r2SCAN meta-GGA run on lutetium borate in C2/c finished: calculated band gap = 6.11 eV
HSE06+D3 run on ottemannite tin sesquisulfide in Pnma finished: heat of formation = -0.52 eV per atom [experiment: formation enthalpy = -63 kcal/mol (298 K)]
HSE06 hybrid DFT run on CsInRbSb2 in Pnma finished: calculated band gap = 1.42 eV
r2SCAN meta-GGA run on Ba6GePPt in C2, (0 0 1) surface plane finished: specific surface energy = 0.17 J/m^2
DFT (PBEsol) run on Li3Y2Zr5N9 in R3m finished: net spin moment = 0.00 μB per atom
r2SCAN+rVV10 run on CsBa2I5 in P21/c finished: density ρ = 4.82 g/cm³, energy relative to the most stable decomposition products = -18 meV/atom, cohesive energy per atom = 3.60 eV per atom [experiment: density = 4.8 g/cm³]
Boltzmann equation in the hybrid HSE06 run on chalcopyrite zinc silicon nitride, temperature: 300 finished: mean phonon thermal conductivity at 300 K from Boltzmann transport with the HSE06 hybrid functional = 53.73 W/m·K, smallest principal value of the lattice thermal conductivity tensor at 300 K (HSE06) = 52.2 W/m·K, κ_ph anisotropy ratio (max/min, 300 K, HSE06-BTE) = 1.09, mean frequency-normalised phonon linewidth at 300 K from HSE06 Boltzmann transport = 0.68 %, κ_C/(κ_P + κ_C) at 300 K (phonon BTE, HSE06) = 0.35 %
G0W0 from r2SCAN, with spin-orbit coupling where it matters, averaged at 300 K, over all directions run on Ga2GeTe in I-42d, start: r²SCAN, carriers: holes finished: average hole effective mass (G0W0) = 0.32 m_0
HSE06 hybrid DFT run on O6SnTa2 in P4 finished: calculated band gap = 3.20 eV
r2SCAN meta-GGA run on AgMgPd2 in I4/mmm finished: density ρ = 9.03 g/cm³, energy relative to the most stable decomposition products = 11 meV/atom, cohesive energy per atom = 3.63 eV per atom, D(E_F) = 0.24 per eV per atom
r2SCAN+rVV10 run on Ca2I2Se4Y3 in P-3m1 finished: heat of formation = -2.02 eV per atom
DFT (PBEsol) run on BaGaSi5 in Pnma finished: G-modulus = 60 GPa, elastic modulus = 142 GPa
r2SCAN meta-GGA run on CeCo3CuFe in P-6m2 finished: heat of formation = 0.02 eV per atom
r2SCANh run on Au2BeCdCs2Te4 in C222 finished: calculated minimum vertical gap between the valence and conduction bands = 2.94 eV, density ρ = 6.05 g/cm³
phonons at Γ and the response to a field (r2SCAN) run on ordered Hg0.5Zn0.5Te in I-42d, temperature: 900, bands: hse06, carriers: holes, doping: 19 finished: static relative permittivity supplied to AMSET = 16.4, effective POP energy = 13 meV
r2SCAN meta-GGA run on O12W6Zn in R-3 finished: density ρ = 9.92 g/cm³, energy relative to the most stable decomposition products = 63 meV/atom, cohesive energy per atom = 6.33 eV per atom